Computed values

According to GGA-PBEsol, a single W adatom on 1 ML pseudomorphic Ir/Cu(111) (remark: not checked against measurements; the adatom is metastable, as it's lower once it enters or rearranges the surface; the adatom is partly embedded, or the surface buckles under it; the added element's arrangement is assumed) has an Ed (hopping, easiest direction) of 0.427 eV and an energy barrier for the exchange mechanism with a surface atom of 0.696 eV.
At the r²SCAN+rVV10 level, a single Co adatom on Ta(110) with Ru in a quarter of its top layer (remark: not checked against measurements; the added element's arrangement is assumed) shows an Ed (hopping, easiest direction) of 0.769 eV and an energy barrier for the exchange mechanism with a surface atom of 0.990 eV.
According to GGA-PBEsol, a lone Cu adatom on two epitaxial Mo monolayers strained to the in-plane lattice of the underlying Ru(0001) (remark: not checked against measurements; the search for paths was incomplete; a lower route may have been missed; the adatom is partly embedded, or the surface buckles under it; probably depends on the cell's size; the added element's arrangement is assumed) has an Ed (hopping, easiest direction) of 0.493 eV and an adatom migration barrier for hopping in the second most favorable direction of 0.493 eV.
According to r²SCAN+rVV10, a single P atom adsorbed on Au(100) (remark: this method missed its lab check on barriers) has an Ed (hopping, easiest direction) of 0.957 eV.
According to GGA-PBEsol, a single Ru adatom on Ir(111) with a quarter monolayer of Cl (remark: not checked against measurements; the search for paths was incomplete; the adatom is metastable, as it's lower once it enters or rearranges the surface; it may sink or react before it hops; it has partly or wholly broken a bond of the surface; the added element's arrangement is assumed) has an Ed (hopping, easiest direction) of 0.452 eV.
At the rev-vdW-DF2 level, Pd_1 on monolayer MoSe₂ (remark: the same calculation in r2SCAN+rVV10 missed its lab check on barriers) shows an Ed (hopping, easiest direction) of 0.365 eV.
According to r²SCAN+rVV10, a single Ta atom adsorbed on Mg(0001) (remark: this method missed its lab check on barriers) has an Ed (hopping, easiest direction) of 0.056 eV.
According to HSE06//r²SCAN+rVV10, an isolated Sn adatom on the bare AlN(101̄0) surface (remark: the same calculation in r2SCAN+rVV10 missed its lab check on barriers; assumes that the spin changes freely along the path) has an Ed (hopping, easiest direction) of 0.276 eV and an adatom migration barrier for hopping in the second most favorable direction of 1.407 eV.
At the RPBE level, a lone Ti atom adsorbed on W(110) with both in-plane lattice constants expanded by 3% (remark: not checked against measurements) shows an Ed (hopping, easiest direction) of 0.496 eV.
According to GGA-PBEsol, a single V adatom on V(110) (remark: the same calculation in r2SCAN+rVV10 missed its lab check on barriers; functionals disagree on its spin) has an Ed (hopping, easiest direction) of 0.128 eV.
According to GGA-PBEsol, a single Fe atom adsorbed on Ag(100) (remark: the same calculation in r2SCAN+rVV10 missed its lab check on barriers) has an Ed (hopping, easiest direction) of 0.791 eV and an energy barrier for the exchange mechanism with a surface atom of 0.499 eV.
At the RPBE level, an isolated Y adatom on the bare TiN(100) surface (remark: the same calculation in r2SCAN+rVV10 missed its lab check on barriers; the program warned about an electronic state) shows an Ed (hopping, easiest direction) of 0.108 eV.
At the RPBE level, a single Hf atom adsorbed on the pristine β-Mo₂N(001) surface (remark: the same calculation in r2SCAN+rVV10 missed its lab check on barriers) shows an Ed (hopping, easiest direction) of 0.726 eV.
At the RPBE level, an isolated W adatom on the bare NiAl(110) surface (remark: the same calculation in r2SCAN+rVV10 missed its lab check on barriers) shows an Ed (hopping, easiest direction) of 0.913 eV.
At the r²SCAN+rVV10 level, a single Co adatom on two layers of pseudomorphic Ir on Rh(111) (remark: not checked against measurements; the program warned about an electronic state; the slab's magnetism may be an artefact; the added element's arrangement is assumed) shows an Ed (hopping, easiest direction) of 0.193 eV.
At the r²SCAN+rVV10 level, a single In adatom on 4H-SiC(0001), with one H on each top Si atom (remark: this method missed its lab check on barriers; may depend on the cell and k-mesh) shows an Ed (hopping, easiest direction) of 0.025 eV.
According to rev-vdW-DF2, a single Ru adatom on graphene under 1.5% of biaxial tension (remark: the same calculation in r2SCAN+rVV10 missed its lab check on barriers) has an Ed (hopping, easiest direction) of 0.673 eV.
According to RPBE, a single N adatom on Ni(100) (remark: the same calculation in r2SCAN+rVV10 missed its lab check on barriers) has an Ed (hopping, easiest direction) of 1.370 eV.
At the r²SCAN+rVV10 level, a single Ga adatom on Pd(100) (remark: this method missed its lab check on barriers; the slab's magnetism may be an artefact) shows an Ed (hopping, easiest direction) of 0.938 eV and an energy barrier for the exchange mechanism with a surface atom of 0.755 eV.
At the RPBE level, a lone Ta atom adsorbed on Ti(0001) with both in-plane lattice constants expanded by 3% (remark: not checked against measurements; functionals disagree on its spin) shows an Ed (hopping, easiest direction) of 0.071 eV.
According to rev-vdW-DF2, Bi_1 on monolayer WSe₂ (remark: the same calculation in r2SCAN+rVV10 missed its lab check on barriers; a closer site of lower spin may have been missed) has an Ed (hopping, easiest direction) of 0.023 eV.
At the GGA-PBEsol level, a single Cl atom adsorbed on Os(0001) (remark: the same calculation in r2SCAN+rVV10 missed its lab check on barriers) shows an Ed (hopping, easiest direction) of 0.237 eV.
At the r²SCAN+rVV10 level, a single Nb atom adsorbed on Al(111) (remark: this method missed its lab check on barriers; functionals disagree on its spin) shows an Ed (hopping, easiest direction) of 0.149 eV and an energy barrier for the exchange mechanism with a surface atom of 0.693 eV.